First-principles data

Cr<sub>3</sub>Al (Pm-3n, no. 223), on the lattice of Cr3Si by DFT-LDA => calculated bandgap 0.00 eV
α-lithium boron nitride, at 10 GPa by HSE06 hybrid DFT => calculated bandgap 4.91 eV